DFT results

La$_2$GaTe(001) surface (space group #63), slab thickness = 13.1 Å by mBEEF -> electron work function 2.82 eV
Sc4Bi2O (space group I4/mmm), (100) surface, 10.7 Å film by DFT (LDA) -> electron work function 3.57 eV
YPd$_2$Sb(10$\bar{1}$0) surface (space group #194), slab thickness = 11.7 Å by vdW-DF2 -> electron work function 4.04 eV
Ta2Pt4Ni3, (001) film, about 8 Å thick (on the ordered crystal's own axes), with Pd for the outermost Ni by DFT-HSE06 -> electron work function 4.72 eV
TiTaMoAl (space group P4mm), (110) surface, 9.2 Å film by r2SCAN+SOC -> electron work function 4.85 eV
ZrMoN(100) surface (space group #129), slab thickness = 4.8 Å by r2SCAN+SOC -> electron work function 3.45 eV
Hf$_2$TaSe$_3$Te$_3$ (space group #8), nanosheet, N = 2 layers by r2SCAN+D3(BJ) -> electron work function 4.77 eV
IrB (space group Pnma), (010) surface, 5.7 Å film by DFT-PBEsol -> electron work function 5.15 eV
Sc$_3$RuGa$_2$Al$_3$(10$\bar{1}$0) surface (space group #189), slab thickness = 11.4 Å by DFT-r2SCAN -> electron work function 3.68 eV
Y5PtAu4 (space group P4/mmm), (101) surface, 10.4 Å film by DFT-PBEsol -> electron work function 3.64 eV
Sr$_2$Pd$_2$Bi$_3$(100) surface (space group #12), slab thickness = 5.3 Å by DFT-r2SCAN (remark: doubtful) -> electron work function 2.62 eV
Sr3IrN3 (space group P63/m), (0001) surface, 5.2 Å film by DFT-PBEsol -> electron work function 2.71 eV
YIr2B2 (space group Fddd), (010) surface, 4.6 Å film by r2SCAN+SOC -> electron work function 4.55 eV
mercuric selenide (HgSe) (space group #59), (001) surface plane, slab thickness = 12.8 Å by DFT-r2SCAN -> electron work function 4.82 eV
polonium (Po) (space group #221), (311) surface plane, slab thickness = 6.0 Å by DFT-r2SCAN -> electron work function 4.67 eV
TiCoAl$_2$(11$\bar{2}$0) surface (space group #160), slab thickness = 7.1 Å by DFT-r2SCAN -> electron work function 3.84 eV
InSbTe$_3$ (space group #10), nanosheet, 1-layer by DFT (LDA) (remark: doubtful) -> electron work function 5.39 eV
ScNi(110) surface (space group #221), slab thickness = 17.7 Å by DFT-HSE06 -> electron work function 3.57 eV
Hf$_2$NbCN$_2$(100) surface (space group #107), slab thickness = 9.5 Å by r2SCAN+SOC -> electron work function 3.33 eV
MgYSc$_4$(101) surface (space group #123), slab thickness = 9.6 Å by DFT-HSE06 -> electron work function 3.05 eV
HfZrCN(11$\bar{2}$0) surface (space group #156), slab thickness = 8.0 Å by AM05 -> electron work function 2.77 eV
TiTaB3 (space group Cmcm), (001) surface, 10.7 Å film by SCAN+rVV10 -> electron work function 4.44 eV
Au$_3$Cu$_7$(100) surface (space group #12), slab thickness = 6.6 Å by DFT-r2SCAN (remark: doubtful) -> electron work function 4.65 eV
La$_2$RuCo$_3$(10$\bar{1}$0) surface (space group #194), slab thickness = 13.3 Å by DFT-r2SCAN (remark: doubtful) -> electron work function 2.25 eV